{"formula": "TaN", "sg": "P-62m", "case": "dissolved Re, rich limits set by the pure elements or spontaneous vacancies, ignoring other compounds", "xc": "optB86b-vdW on r2SCAN geometries", "remark": "the same calculation in r2SCAN missed its lab check; may not be converged with the cell's size; this route is in doubt", "Q (V_Ta mechanism, equilibrium, Ta-rich, from the most stable site) [eV]": 6.05, "Q (V_Ta mechanism, equilibrium, N-rich, from the most stable site) [eV]": 3.37}